Simulation summary

Compound & Symmetry & System & Theory & Remark & Result \\
\hline
Nb$_4$GeSe$_8$ & P$\bar{1}$, No. 2 & neutral antisite Ge on the Nb sublattice (site 1 of 2), supercell size: 26 atoms, reference: pure elements & r2SCAN & doubtful: it includes the strain energy of another functional's geometry & formation energy 3.79 eV \\
ZnRu$_2$O$_6$ & P4$_2$/mnm, No. 136 & - & MACE-MPA-0 (machine-learned potential) & without LO-TO splitting & highest zone-center phonon 625 cm⁻¹ \\
GaBPSb & Cm, No. 8 & P-site Ge (next to 1 B), 1 in every 6 substituted & LDA & doubtful: it includes the strain energy of another functional's geometry & substitution energy 1.07 eV \\
HgPb$_2$MgSe$_4$ & I$\bar{4}$2m, No. 121 & - & r2SCAN & doubtful: the cell is unstable against strain in DFT & elastic constant C11 42.34 GPa; elastic constant C12 36.32 GPa; elastic constant C13 38.34 GPa; elastic constant C33 53.83 GPa; elastic constant C44 -24.09 GPa \\
NiBa$_3$Ge$_2$O$_8$ & P$\bar{3}$m1, No. 164 & - & vdW-DF-cx & - & calculated widest gap near the Fermi level 1.344 eV; calculated gap between filled and empty levels 1.023 eV \\
Ag3PSe4 & P-43n & Mo substituting for P, 1 in 4 & DD-RSH-CAM & doubtful: a hybrid seldom loses a moment, so this one has probably kept a false state from its start & calculated widest gap near the Fermi level 0.703 eV; calculated gap between filled and empty levels 0.000 eV; net spin moment of the cell 0.000 μB; largest spin moment on one atom 0.000 μB \\
indium(III) antimonide & Cmcm, No. 63 & In-site Ga (site 1 of 2), doped with 8.33% gallium & HSE06 & doubtful: the k-mesh, or the interpolation on it, may be too coarse & density of states within about 0.4 eV of the Fermi level 0.312 states/eV per atom \\
InZnLaMg & F$\bar{4}$3m, No. 216 & (110) face, slab thickness = 5.1 Å & r2SCAN & - & work function 3.31 eV \\
PtIr$_2$Ti$_3$ & P4/mmm, No. 123 & - & r2SCAN & - & density of states within about 0.2 eV of the Fermi level 0.924 states/eV per atom \\
Y$_8$SiBi$_3$Te$_4$ & R$\bar{3}$m, No. 166 & neutral Y vacancy (next to 2 Bi, 1 Si and 3 Te), supercell size: 32 atoms, reference: pure elements & MACE-MPA-0 (machine-learned potential) & - & formation energy 2.04 eV \\
Al$_2$ZnCu$_4$Ti & P4/mmm, No. 123 & neutral Al vacancy (next to 8 Cu and 4 Ti), 32-site supercell & r2SCAN & - & mean outward shift of the defect site's first shell of neighbours 0.002 Å; largest shift of a host atom 0.128 Å \\
HfScP$_2$ & R$\bar{3}$m, No. 166 & (10$\bar{1}$0) face, slab thickness = 4.2 Å & r2SCAN & - & calculated band gap 0.00 eV \\
Ag$_4$AuPd & C2/m, No. 12 & (010) face, slab thickness = 6.1 Å & PET-OMat-S (machine-learned potential) & - & surface energy 0.94 J/m² \\
SnZnMnSe$_4$ & Imma, No. 74 & - & HSE06 & - & largest spin moment on one atom 4.530 μB \\
uranium antimonide & Fm$\bar{3}$m, No. 225 & (001) face, slab thickness = 9.1 Å & LDA & - & density of states within about 0.2 eV of the Fermi level 4.606 states/eV per atom; spin polarisation near the Fermi level 88.56 %; largest spin moment on one atom 2.240 μB \\
K2N2F & C2/m & - & PBEsol & - & bulk modulus 27 GPa \\
AlIn$_2$Sb$_3$ & Imm2, No. 44 & (010) face, slab thickness = 20.3 Å & HSE06@PBE & - & electron affinity 3.69 eV \\
BiIn$_2$LaTe$_4$ & P2/m, No. 10 & Bi-site Sn, 1 in every 4 substituted & PBEsol & - & substitution energy -0.23 eV \\
SnHgCu$_2$S$_4$ & I$\bar{4}$2m, No. 121 & Cu-site Ni, 1 in every 8 substituted & HSE06 & doubtful: it includes the strain energy of another functional's geometry & substitution energy 0.11 eV \\
InBiCu$_2$Se$_4$ & I$\bar{4}$2m, No. 121 & Bi-site Cd, 1 in every 4 substituted & r2SCAN & - & lattice constant a 5.959 Å; lattice constant c 11.59 Å; mean distance from the doped site to its 4 nearest neighbours 2.662 Å; change in volume per atom -1.809 % \\
Mg2Pt4Pd2B & I4/mmm & (101) surface, 13.9 Å film & v2-sregTM & - & work function 5.01 eV \\
Li3PTe2Se2 & Pc & - & HSE06 & doubtful: it includes the strain energy of another functional's geometry & energy of mixing from Li3PSe4 and Li3PTe4 in the Pmn21 structure 3.561 meV/atom \\
Co2NiCu3 & P3m1 & - & LDA & doubtful: the cells may be in different spin or electronic states, so their differences needn't come from the stated change & spin polarisation near the Fermi level -47.36 % \\
Hg2Mo2O7 & P-1 & W substituting for Mo (site 1 of 2), 1 in 8 & PBEsol & - & calculated widest gap near the Fermi level 2.019 eV; calculated gap between filled and empty levels 2.019 eV \\